Simulation summary

Formula	System	Theory	Remark	Activation barrier from the adsorbed state [eV]	ΔE‡ relative to the separated reactants [eV]
amorphous InGaZnO4 with 6.9 OH/nm²	reaction O-H* + SiMe3(NMe2) → O-SiMe3* + HNMe2 (SiMe3(NMe2) = (dimethylamino)trimethylsilane), 1.16 nm² surface unit cell	optB88-vdW//r2SCAN+rVV10	r2SCAN+rVV10 missed its lab check on barriers; one patch of a glass that a learned potential made; the slab has a lower form	0.65	-0.51